Simulation summary

Crystal; Symmetry; System; Theory; CBM depth below vacuum [eV]; measured
trigonal Al3As2Sb (11-20) surface; P3m1; slab thickness = 6.2 Å; DFT (PBE); 4.84; -
Al5GaN6; -; (10-10) film, about 9 Å thick ({11-20} on the underlying hexagonal axes); DFT (LDA); 3.28; -
hexagonal NbGaC2 (10-10) surface; P6_3mc; slab thickness = 11.9 Å; DFT (PBEsol); 3.12; -
wurtzite AlSb (11-20) surface; -; slab thickness = 13.1 Å; DFT (r2SCAN); 3.82; AlSb (cubic, F-43m): electron affinity = 3.6 eV